DFT results

compound & symmetry & case & method & out-of-plane strain normal to (001) [%] \\
\hline
alpha-TiAu & - & +1% biaxial strain parallel to (001) & r2SCAN meta-GGA & -1.178 \\
AgNi$_2$VS$_4$ & P$\bar{4}$2m & +1% biaxial strain parallel to (001) & DFT (PBEsol) & -0.576 \\
Cu$_8$Ge & I4/mmm & -1% biaxial strain parallel to (001) & r2SCAN meta-GGA & 1.309 \\
Ti$_2$ZnGa & P4/mmm & +3.6% biaxial strain parallel to (001) & r2SCAN meta-GGA & -4.757 \\
K2CuAuCl6 & I4/mmm & +0.5% biaxial strain in the (001) plane & HSE06 hybrid DFT & -0.380 \\
Sc$_2$FeGa$_4$Sn$_2$ & I4/mmm & -0.75% biaxial strain parallel to (001) & r2SCAN meta-GGA & 0.466 \\
ordered MnSn$_{0.5}$Ge$_{0.5}$ & I4mm & +2% biaxial strain parallel to (001) & r2SCAN meta-GGA & -1.399 \\
Mn2FeAl3 & P4/mmm & +1% biaxial strain in the (001) plane & DFT (PBEsol) & -1.171 \\
MnFe$_2$MgN & P4/mmm & +2% biaxial strain parallel to (001) & DFT (PBEsol) & -1.094 \\
Y3ZrRh4 & P4/mmm & -2% biaxial strain in the (001) plane & r2SCAN meta-GGA & 2.048 \\
AgCuAl$_2$S$_4$ & I$\bar{4}$2m & +1% biaxial strain parallel to (001) & HSE06 hybrid DFT & -1.268 \\
MoRh$_6$Sn & P4/mmm & -2% biaxial strain parallel to (001) & r2SCAN meta-GGA & 1.995 \\
Hf$_6$Zn$_4$InPb & I4/mmm & +3% biaxial strain parallel to (001) & r2SCAN meta-GGA & -3.809 \\
Na$_2$FeC$_5$N$_6$H$_4$O$_3$ & Pnnm & -3% biaxial strain parallel to (001) & DFT (PBEsol) & 2.479 \\
Tl2ZnF4 & I4/mmm & +1% biaxial strain in the (001) plane & HSE06 hybrid DFT & -0.783 \\
Hf$_2$TiRu & P4/mmm & -0.75% biaxial strain parallel to (001) & r2SCAN meta-GGA & 0.767 \\